First-principles data

We ran r2SCAN+D3(BJ) on Ba1 Cd1 Pd1 Rh1 (Pmn2_1) (remark: doubtful: it includes the strain energy of another functional's geometry) and found that its energy of mixing from BaPd2Cd and BaRh2Cd in the Pmmn structure is 37.35 meV/atom.